Calculated properties

HSE06 gives In_{Ga} in yttrium rhodium gallium germanide Y2Rh3GaGe4 [No. 115] (1/4 substitution) a substitution energy of 0.4 eV.
PBEsol+D3(BJ) predicts that Se_{O} in α-PbO2-type germanium dioxide (1/16 substitution) (remark: doubtful: it includes the strain energy of another functional's geometry) has a substitution energy of 6.1 eV.
PBEsol predicts that Fe_{Co} (next to 6 Co, 3 Cu and 5 Ti) in Ti3Co4Cu intermetallic [No. 166] (1/16 substitution) (remark: doubtful: the cells may be in different spin or electronic states, so their differences needn't come from the stated change) has a substitution energy of 0.1 eV.
r2SCAN predicts that As_{Te} (site 1 of 2) in Cd2Hg2SeTe3 [No. 25] (1/12 substitution) has a substitution energy of 1.2 eV.
r2SCAN+rVV10 predicts that Pt_{Ti} (site 1 of 2) in D024 Pd3Ti (1/12 substitution) (remark: doubtful) has a substitution energy of 2.6 eV.
HSE06 predicts that Sn_{Ga} in Ta2MoGa intermetallic [No. 123] (1/8 substitution) has a substitution energy of 0.9 eV.
r2SCAN predicts that Li_{Cu} in L12 Cu3Zn (1/24 substitution) has a substitution energy of -0.2 eV.
PBEsol predicts that Zr_{Hf} in MgHf2Ni9 intermetallic [No. 123] (1/8 substitution) has a substitution energy of 0.2 eV.
HSE06 predicts that Mn substituting for Fe in FeGe2 [I4/mcm] (1 in 8) (remark: doubtful) has a substitution energy of 0.2 eV.
HSE06 gives Ga substituting for Hg in Li2HgBr4 [P-42m] (1 in 4) (remark: doubtful: it includes the strain energy of another functional's geometry) a substitution energy of 0.3 eV.
r2SCAN predicts that Sn_{Si} in FLiO4SiSr2 [No. 11] (1/4 substitution) has a substitution energy of 6.4 eV.
LDA predicts that Na substituting for Sr in BaSr2Pd [Cmcm] (1 in 12) (remark: doubtful: it includes the strain energy of another functional's geometry) has a substitution energy of 0.2 eV.